DFT results

| compound | theory | valence-band edge of HfO2 above that of BiPO4 [eV] | conduction-band edge of HfO2 above that of BiPO4 [eV] |
|---|---|---|---|
| P42/nmc HfO2(101)/P3121 BiPO4(10-10) heterojunction | r²SCAN+rVV10 with HSE06 band edges | -0.29 | 1.11 |